With r2SCAN, we obtain for a (010) slab of monoclinic LuH$_2$O$_2$Cl (space group P2$_1$/m, No. 11) (d$_{slab}$ = 3.5 Å) a computed min. direct gap of 5.413 eV.
Calculations on a sheet of HfZrS2Te2 (space group Cm) (2 layers) with r²SCAN+D3(BJ) (remark: doubtful: the gap is so narrow that the bands may be crossed or inverted) yield a computed min. direct gap of 0.450 eV.
With HSE06+D3, we obtain for a 2D sheet of rhombohedral Te$_2$As$_2$Se (space group R$\bar{3}$m, No. 166) (1L nanosheet) a computed min. direct gap of 1.341 eV.
With HSE06, we obtain for Ruddlesden-Popper Ba$_2$ZrO$_4$ a computed min. direct gap of 4.809 eV.
Calculations on orthorhombic In$_2$Ga$_3$P$_4$As (space group Imm2, No. 44) with HISS yield a computed min. direct gap of 2.163 eV.
Calculations on the (010) surface of CuFe2S3 (space group Pnma) (9.6 Å film) with HSE06 (remark: doubtful) yield a computed min. direct gap of 0.965 eV.
With HSE06, we obtain for the (010) surface of HgZnSSe (space group Pm) (6.0 Å film) a computed min. direct gap of 2.533 eV.
With HSE06, we obtain for a (110) slab of tetragonal HfS (space group I4$_1$md, No. 109) (d$_{slab}$ = 17.9 Å) a computed min. direct gap of 0.508 eV.